Simulation summary

When a costibite CoSbS(100) slab in Pmn2₁, #31 (5.4 Å thick film) is calculated with PBEsol, the electron work function is 4.75 eV.